Computed values

formula & space group & theory & E_form [eV atom⁻¹] \\
\hline
Pb3ZnHg2Te6 & Cmmm, no. 65 & MACE-MPA-0 (machine-learned potential) & -0.23 \\
PbVO2H & P4/mmm & PBEsol & -1.22 \\